DFT results

[r2SCAN + spin-orbit coupling] Ta2Mn3Ni [R-3m]: magnetic anisotropy constant = 9.60 MJ/m³, magnetic anisotropy energy = 1.7 meV per magnetic atom
[r2SCAN+rVV10] Cs2AuI6Br [I4/mmm], 197Au Mössbauer spectrum: quadrupole splitting (Au) = 1.22 mm/s, field gradient Vzz (Au) = 11.5 ×10²¹ V/m², field gradient's asymmetry (Au) = 0.00
[r2SCAN + spin-orbit coupling] Mn₃Co₄Ga [I4/mmm]: magnetic anisotropy constant = -0.14 MJ/m³, magnetic anisotropy energy = -0.011 meV per magnetic atom
[DFT-r2SCAN] Ba2Pd6AuSi [C2/m]: quadrupole coupling size (Au) = 493 MHz, highest NQR line (Au) = 249 MHz
[r2SCAN+rVV10 and r2SCAN] rubidium germanium bromide [Pna2₁]: electron polaron mass = 0.98 m_e
[r2SCAN+U] LaCu₃Fe₄O₁₂ [Im3̄], calculated at 600 K: lattice thermal conductivity = 6.4 W/(m K), lattice thermal conductivity in 100 nm grains = 4.3 W/(m K), lattice thermal diffusivity = 1.7 mm²/s
[DFT-r2SCAN] BeAlSiO₄(OH) [P2₁/c], calculated at 300 K: frequency below which heat is carried in 100 nm grains (90%) = 339 cm-1
[DFT-r2SCAN] cubic tetranickel nitride: interband ε2 (3 eV) = 11, interband ε2 (5 eV) = 8.4